tetragonal RbLiTe (space group P4/nmm, No. 129), point defect O_{i}×, 48-atom cell by HISS => calculated largest spacing between adjacent energy levels near the Fermi level 3.221 eV, calculated energy gap between occupied and unoccupied states 3.221 eV